We ran HSE06 on FeCu<sub>2</sub>Ga<sub>3</sub> (space group P4/mmm) and found that its K<sub>0</sub> is 133 GPa.
When MgBi<sub>2</sub>O<sub>6</sub> (space group P-31m) is calculated with PBEsol, the K<sub>0</sub> is 104 GPa.
We ran PET-OMat-S (machine-learned potential) on Sn3Si7 (space group Cm) and found that its K<sub>0</sub> is 66 GPa.
We ran PBEsol on Ti<sub>6</sub>AlGa<sub>2</sub>N<sub>3</sub> (space group C2/c) and found that its K<sub>0</sub> is 165 GPa.
When TiRh<sub>2</sub>Al (space group Fm-3m) (fixed TiCo<sub>2</sub>Al cell) is calculated with MACE-MPA-0 (machine-learned potential), the K<sub>0</sub> is 345 GPa.
We ran PET-OMat-S (machine-learned potential) on MnNi5Pd2 (space group I4/mmm) and found that its K<sub>0</sub> is 175 GPa.
When Mn<sub>2</sub>CoZnC (space group P4/mmm) is calculated with PBEsol, the K<sub>0</sub> is 203 GPa.
We ran PET-OMat-S (machine-learned potential) on Ga<sub>4</sub>PAsSb<sub>2</sub> (space group I-42m) and found that its K<sub>0</sub> is 53 GPa.
We ran PBEsol on MgMnRhPt (space group F-43m) and found that its K<sub>0</sub> is 161 GPa.
When Tl2Cu2TiSe4 (space group C2/m) is calculated with SevenNet-0 (machine-learned potential), the K<sub>0</sub> is 21 GPa.
We ran PBEsol on Li2PdAl (space group F-43m) and found that its K<sub>0</sub> is 75 GPa.
We ran PBEsol on KLuTe4 (space group P4/nbm) and found that its K<sub>0</sub> is 31 GPa.
When CdSc2SnO6 (space group R3) (on the lattice of MgSc2SnO6) is calculated with PBEsol, the K<sub>0</sub> is 220 GPa.
When ZnHfO<sub>3</sub> (space group R-3) is calculated with PBEsol, the K<sub>0</sub> is 171 GPa.
When La<sub>2</sub>Ru<sub>2</sub>SnSi (space group P4mm) is calculated with PET-OMat-S (machine-learned potential), the K<sub>0</sub> is 62 GPa.
We ran PET-OMAD-S (machine-learned potential) on BaAuGa<sub>2</sub> (space group Cmcm) (fixed BaCuGa<sub>2</sub> cell) and found that its K<sub>0</sub> is 71 GPa.
We ran optPBE-vdW on ZrOsCoGa (space group F-43m) (fixed ZrFeCoGa cell) and found that its K<sub>0</sub> is 279 GPa.
When Y<sub>4</sub>CoCuPd (space group P2/m) is calculated with PBEsol, the K<sub>0</sub> is 72 GPa.
We ran SevenNet-0 (machine-learned potential) on CaPdAu (space group Imma) and found that its K<sub>0</sub> is 96 GPa.
When Ru<sub>3</sub>AgCu<sub>2</sub> (space group P3m1) is calculated with MACE-MPA-0 (machine-learned potential), the K<sub>0</sub> is 179 GPa.
We ran vdW-DF-C09 on TaMoNiAl (space group F-43m) and found that its K<sub>0</sub> is 210 GPa.
We ran r2SCAN on HfPdCo (space group I4mm) and found that its K<sub>0</sub> is 159 GPa.
When NbIr<sub>3</sub> (space group P6<sub>3</sub>/mmc) is calculated with PBEsol, the K<sub>0</sub> is 346 GPa.
We ran MACE-MPA-0 (machine-learned potential) on In<sub>4</sub>GaAs<sub>5</sub> (space group R-3m) and found that its K<sub>0</sub> is 65 GPa.